| crystal | system | method | Hf Bader charge (one atom, 3.9 Å from the defect center) [e] | O Bader charge (one atom, 4.8 Å from the defect center) [e] |
|---|---|---|---|---|
| monoclinic HfO2 | S(O)-Sc(Hf) complex, net charge -1, at the O lattice position having 3 Hf atoms 2.04 to 2.14 Å away | DFT (r2SCAN) | 2.64 | -1.29 |